formula  space group  case  method  remark  m_loc(Na), q = -1, PAW-sphere projection [μB]  m_loc(Na), q = -2, PAW-sphere projection [μB]
4H-SiC  P63mc  Na on Si's site, on the 2a site with 4 C neighbours at a mean 1.88 Å  DFT (r2SCAN)  the spin is unsure  0.03  0.01